crystal, system, theory, remark, shortest edge of the pseudocubic cell [Å], middle edge of the pseudocubic cell [Å], longest edge of the pseudocubic cell [Å]
polar Pca2₁ phase of HfO2 with 6.25 cat.% La and 6.25 cat.% Ta, "epitaxially strained to the (001) plane of the polar phase at +2% biaxial strain, in its own lowest-energy orientation, single Hf28La2Ta2O64 SQS", DFT (r2SCAN), not checked against measurements, 5.018, 5.171, 5.379